Calculated properties

orthorhombic BaZrSe2S (Pnma) by a fit to the RPA's screening (on r²SCAN's bands) → inverse screening length μ 1.25 Å⁻¹